* hexagonal Nb4GaC2P (P-6m2), (11-20) facet, 8.0 Å film: v2-sregTM calculated electronic band gap 0.00 eV